compound	space group	system	method	result
indium gallium aluminum phosphide InGaAl₂P₄	P-42m, tetragonal	-	PBEsol	calculated energy gap 1.5 eV
HgZn₃TeSe₃	Pm, monoclinic	-	PBEsol	volume per atom 25 Å³ per atom
calcium palladium oxide CaPdO₃	P6₃mc, hexagonal	fixed BaPdO₃ cell	DSH	calculated energy gap 4.9 eV
cadmium mercury zinc telluride CdHg₂ZnTe₄	I-4, tetragonal	-	CAM-B3LYP	volume per atom 34 Å³ per atom